crystal; space group; case; method; remark; result
monoclinic HfO2; P21/c; N on O's site next to Sc on Hf's site, charge +1, spin 1/2, on the O site with 3 Hf at a mean 2.08 Å, about C1 symmetry, nucleus: O with 3 Hf at 2.05 to 2.11 Å, 2.72 Å from the atom with the most spin; HSE06; -; "¹⁷O isotropic hyperfine coupling constant -9.18 MHz; ¹⁷O dipolar hyperfine coupling T (A∥ = a_iso + 2T) -4.81 MHz; ¹⁷O quadrupole coupling constant -0.93 MHz; asymmetry parameter of the electric-field-gradient (EFG) tensor 0.40; N↑ − N↓ in the atom's Voronoi cell 0.027 electrons; site-projected net spin of s character (PAW sphere) 0.001 electrons"
CH(O)CH₂CH₂CHCHCH₂CH₂CH ring adsorbed on Rh(100); -; -; r²SCAN+rVV10//rev-vdW-DF2; the same calculation in rev-vdW-DF2 missed its lab check; formation energy relative to H₂O(g), CH₄(g) and H₂(g) 6.84 eV
alpha-cristobalite SiO₂ (101) surface carrying 4.9 × 10¹⁴ single silanols/cm²; -; "band of the symmetric C-H stretch of CH3 bonded to C (mixed with the antisymmetric C-H stretch of CH3 bonded to N; one mode per cell) at the reacting site before the step O-Hf(NEtMe)(OH)2* + H2O → O-Hf(OH)3* + HNEtMe (earlier: Hf(NEtMe)4 binds at O-H and loses NEtMe as HNEtMe, then H2O replaces the grafted group's NEtMe with OH, releasing HNEtMe (twice)), 1.6 nm² cell"; rev-vdW-DF2; such values missed their lab check in r2SCAN+rVV10; wave number (harmonic) 2941 1/cm
Ru at the coincidence interface of Ir(111) with Al-terminated α-Al2O3(0001); -; substituting on the most open Ir site, one solute atom per 0.77 nm², matched at 3:1 surface cells, rotated by 30°, Al2O3 strained by -1.1% and -1.1%; r2SCAN; "not checked against measurements; an idealized interface, with no sites tried inside the Al2O3; the cell's two interfaces act on each other across the thin layer"; impurity segregation energy with respect to the substitutional position in bulk Ir (negative = attractive) 0.15 eV
Ge(001)-(2×1) with all other surface sites capped by H; -; "reaction Si2H5* + H* → SiH2* + SiH4(g) (elimination from an adsorbed fragment; the group's SiH3 leaves with the other site's H, and its Si atom bonds to that site) at the two atoms of one dimer (Ge-Si2H5 and Ge-H), 2.56 nm² cell"; transition-state theory on rev-vdW-DF2//r²SCAN+rVV10; "not checked against measurements; a lower path may exist; a spin crossing wasn't calculated"; "lg(k/s⁻¹) at 300 °C -3.4; lg(k/s⁻¹) at 400 °C -0.8; lg(k/s⁻¹) at 500 °C 1.2"
Si(100)-(2×1), with one Cl on each dimer atom; -; etch step (*Si)2(*SiCl)SiCl + Br(g) → Si-Br-Si, with the radical bridging the two atoms whose bond has parted (Br• breaking the Si-Si dimer bond), 1.18 nm² cell; HSE06-D3(BJ)//r²SCAN+rVV10; "this method missed its lab check on barriers; a barrierless path may exist; other bonds change too; semilocal DFT tends to lower or remove radicals' barriers; the path was followed in a higher electronic state; the saddle covers only part of the step"; activation energy Ea, referenced to the adsorbed state 0.24 eV
amorphous ternary oxide containing indium and zinc in a mole ratio of 2 to 1; -; "O atom (bonded to 1 In and 2 Zn; 3.24 Å from the defect) at an O vacancy with one H 4.4 Å away (charge -1; as H on metal; the missing O was bonded to 2 In and 2 Zn; the metals nearest to the vacant site are In at 1.8 Å, In at 2.0 Å, Zn at 2.2 Å, Zn at 3.2 Å and In at 3.5 Å)"; r2SCAN; "not checked against measurements; a learned potential made the glass; the structure isn't a minimum in HSE06; it may ionize in a larger cell; metals trap two of the electrons, and in HSE06 such forms are almost never as stable as charge +1; without the cell's charged background, about 0.2 eV higher per unit of positive charge; with the core hole its sign may differ"; "initial-state O 1s core-level binding energy shift relative to the O average in the defect-free film -0.09 eV; initial-state O 1s core-level binding energy shift relative to the same atom in the defect-free structure 0.06 eV"
theta-Al2O3; C2/m; vacancy of Al next to interstitial H, charge 0, spin 1, on the Al site with 4 O at a mean 1.77 Å, about C1 symmetry, nucleus: O with 4 Al at 1.80 to 2.03 Å, 2.64 Å from the atom with the most spin; r²SCAN on HSE06 geometries; -; "¹⁷O quadrupole coupling constant -0.91 MHz; N↑ − N↓ in the atom's Voronoi cell 0.035 electrons"
GaN(10-10) with one NH₂ on each top Ga and one H on each top N, with adsorbed CF₂; -; coverage 1.01 per nm², reacted: CH2NF2 (with NH2 from the surface, on Ga); HSE06-D3//r²SCAN+rVV10; "not checked against measurements; other products may be lower"; reactive chemisorption energy, gas-phase reference (negative = exothermic) -2.27 eV
reaction Ni(iPr-dad)2* → Ni(CH3CH(CH3)NCHCHNC(CH3)CH3)(iPr-dad)* + H* on Al/Ni-terminated NiAl(110) precovered with 21.9 Ni per nm²; -; 1.64 nm² cell, iPr-dad: 1,4-diisopropyl-1,4-diazabutadiene; harmonic transition-state theory on r²SCAN+rVV10//rev-vdW-DF2; "the same calculation in rev-vdW-DF2 missed its lab check on clean surfaces' barriers; may include the slab's own magnetism; may be too fast, as any rise to the separated fragments isn't counted"; "log₁₀ of the forward rate constant kf (s⁻¹) at 200 °C 7.6; log₁₀ of the forward rate constant kf (s⁻¹) at 300 °C 8.6; log₁₀ of the forward rate constant kf (s⁻¹) at 400 °C 9.3; log10 of the reactive sticking coefficient at 300 °C 0.0"
wurtzite AlN; P63mc; Sc on Al's site next to interstitial N, charge -3, atom: N with 5 Al at 1.91 to 2.03 Å, 1 Sc at 2.12 Å and 3 N at 2.28 to 2.33 Å, part of the defect; PBEsol ΔSCF on r²SCAN geometries; such values missed their lab check; ΔBE(N 1s) vs. defect-free bulk -3.64 eV
monoclinic ZrO₂; #14; defect pair of C incorporated on the O sublattice and Hf incorporated on the Zr sublattice, charge +3, spin 1/2, on the O site with 3 Zr at a mean 2.09 Å, about C1 symmetry, nucleus: O with 1 C at 1.38 Å and 2 Zr at 2.21 to 2.22 Å, 1.38 Å from the atom with the most spin; HSE06; -; "¹⁷O isotropic hyperfine coupling constant -11.5 MHz; ¹⁷O dipolar hyperfine coupling T (A∥ = a_iso + 2T) -18.6 MHz; ¹⁷O quadrupole coupling constant -7.25 MHz; asymmetry parameter of the electric-field-gradient (EFG) tensor 0.60; N↑ − N↓ in the atom's Voronoi cell 0.106 electrons; site-projected net spin of s character (PAW sphere) 0.002 electrons"
bare Mo(110); -; "surface Mo atom (bonded to 10 Mo, and to 2 O and Ru of the adsorbate; level with the adsorbate-free surface's top heavy atom) beside intact adsorbed Ru(acac)3, coverage 0.65 per nm²"; RPBE ΔSCF on r²SCAN+rVV10 geometries; "its lab check passed, but had no case like this; partly dissociated, with a bond stretched by over 18%; at best metastable, as a reacted form is lower"; "EB(Mo 3d5/2) (EF = 0, calibrated to one experimental line) 228.09 eV; XPS chemical shift of Mo 3d5/2 from the substrate component 0.20 eV"
Al; Fm-3m; Hf migration by the vacancy mechanism, on Al's site, paired with a vacancy of Al; PBEsol on r²SCAN geometries; not checked against measurements; "Em (3D) 1.42 eV; maximum saddle-point energy of the dopant-moving jumps, with the lowest dopant–vacancy pair as zero 1.42 eV; solute–vacancy binding energy (positive = attractive) 0.10 eV"
zinc-blende GaP; F-43m; Zr on Ga's site, net spin 0 μB at charge +1 and 1 μB at charge 0; HSE06; such barriers missed their lab check, and real ones can be far lower; electron capture barrier from Marcus theory (initial charge state +1) 1.76 eV
hexagonal 4H-SiC(0001) with one OH per top-layer Si; -; ordered monolayer of the silanetriol C7H10O3Si (O-H* + R-Si(OH)3 → O-Si(OH)2R* + H2O, R = benzyl), 3.49 molecules per nm², 2 per cell; rev-vdW-DF2; "this kind of calculation missed its lab check; on the hexagonally stacked one of this polytype's two terraces; such changes were mostly too negative; the silanes aren't cross-linked; the uncoated slab has two close forms, which differ in work function"; Φ_coated − Φ_uncoated (step in E_vac at zero band bending) 0.65 eV